First-principles data

With HSE06, we obtain for Bi2AsS in No. 166 a near-Fermi-level density of states (DOS, window half-width ≈ 0.2 eV) of 0.447 states/eV per atom and a mean magnitude of the group velocity on the Fermi surface of 9.014 10⁵ m/s.

With r²SCAN+D3(BJ), we obtain for the CaLa2Zn (001) surface in No. 71 (t_film = 12.3 Å) a near-Fermi-level density of states (DOS, window half-width ≈ 0.2 eV) of 1.262 states/eV per atom.

With PBEsol, we obtain for the CaAlF6 (001) surface in No. 225 (t_film = 8.1 Å) a near-Fermi-level density of states (DOS, window half-width ≈ 0.2 eV) of 1.696 states/eV per atom.

Calculations on In5Bi in R32 with r2SCAN yield a near-Fermi-level density of states (DOS, window half-width ≈ 0.2 eV) of 0.434 states/eV per atom.

Calculations on the La3N2S (11-20) surface in No. 164 (t_film = 3.8 Å) with r²SCAN+SOC yield a near-Fermi-level density of states (DOS, window half-width ≈ 0.2 eV) of 0.627 states/eV per atom.

With r2SCAN, we obtain for CoPt3Cu3 in R3m a near-Fermi-level density of states (DOS, window half-width ≈ 0.2 eV) of 0.730 states/eV per atom, a spin polarization ratio near the Fermi energy of -15.43 % and a maximum atom-resolved spin moment of 2.035 μ_B.

With r2SCAN, we obtain for WRh3Al2 in P4/mmm a near-Fermi-level density of states (DOS, window half-width ≈ 0.2 eV) of 0.291 states/eV per atom.

With HSE06, we obtain for the Ca2Pd3Sb (10-10) surface in No. 194 (t_film = 14.5 Å) a near-Fermi-level density of states (DOS, window half-width ≈ 0.2 eV) of 0.377 states/eV per atom.

With LDA, we obtain for the YAlSi (110) surface in No. 109 (t_film = 4.3 Å) a near-Fermi-level density of states (DOS, window half-width ≈ 0.2 eV) of 0.384 states/eV per atom.

With HSE06, we obtain for the (010) surface of Ru4Ni in Immm (5.5 Å film) a near-Fermi-level density of states (DOS, window half-width ≈ 0.2 eV) of 1.104 states/eV per atom.

With LDA, we obtain for V2CAs2 in No. 166 a near-Fermi-level density of states (DOS, window half-width ≈ 0.2 eV) of 0.694 states/eV per atom.

With r2SCAN, we obtain for the (100) surface of YRhAu2 in I4/mmm (4.0 Å film) (remark: doubtful) a near-Fermi-level density of states (DOS, window half-width ≈ 0.2 eV) of 0.490 states/eV per atom.